Simulation summary

Task: estimate the SevenNet-l3i5 (machine-learned potential) result for Sn3Co5Au4 (P3m1, #156) (remark: without LO-TO splitting).
Answer: top zone-centre optical mode 217 cm⁻¹

Q: What does PET-OMat-S (machine-learned potential) give for Cd5Pt5Sr2 (P-6m2, #187)?
A: The formation energy per atom is -0.47 eV/atom.

Q: What does HSE06@PBE give for CdS (P63mc, #186)?
A: The calculated Eg is 2.06 eV.
When CdS (hexagonal (greenockite)) is measured, the band gap is 2.42 eV (direct).

Task: estimate the PET-MAD-S 1.6+D3(BJ) (machine-learned potential) result for ZrSrO3 (R3m, #160) (cell parameters taken from SrTiO3).
Answer: lowest zone-center optical phonon frequency (negative if imaginary) -112.6 cm⁻¹

Q: What does PBE+D3(BJ) give for Al2PBr (R3m, #160) (cell parameters taken from Ga2PBr)?
A: The lowest zone-center optical phonon frequency (negative if imaginary) is 49.02 cm⁻¹.

Task: estimate the PBE result for Co7Lu4Ge6 (Im-3m, #229).
Answer: highest spin magnetic moment among all atomic sites 0.000 μ_B

Task: estimate the PBE result for Al2Ni2CoTi (P3m1, #156) (biaxially strained by +1% in the (0001) plane).
Answer: a 4.150 Å, unit-cell parameter c 5.072 Å, crystal density 6.106 g/cm3, mean distance to the closest neighbouring atom 2.514 Å, shortest Al–X distance (X in the first shell) 2.520 Å and distance from Al to its farthest first-shell neighbor 2.962 Å

Q: What does PBEsol give for AlGaIn2O6 (Cm, #8) (under +4.5% shear between [001] and [010]) (remark: doubtful)?
A: The harmonic mean of the directional hole effective masses is 1.905 mₑ.

Q: What does PBEsol give for ordered W0.75Mo0.25Si2 (C2/m, #12)?
A: The shortest W–X distance (X in the first shell) is 2.609 Å and the distance from W to its farthest first-shell neighbor is 2.621 Å.

Q: What does PET-OMAD-S+D3(BJ) (machine-learned potential) give for Bi2Mg2Ba (P-3m1, #164) (biaxially strained by +3% in the (0001) plane)?
A: The lowest zone-center optical phonon frequency (negative if imaginary) is 52.20 cm⁻¹.

Q: What does r²SCAN give for AgBiI4 (Imma) (+1.5% shear strain between [100] and [001])?
A: The energy relative to the unstrained structure is 0.176 meV/atom and the τ is 0.095 GPa.

Task: estimate the PBE result for CsCu3S2 (P-3m1) (-4.5% uniaxial strain along [1-100]).
Answer: a 5.264 Å, crystal density 3.798 g/cm3, mean distance to the closest neighbouring atom 2.416 Å and distance from Cs to its farthest first-shell neighbor 3.633 Å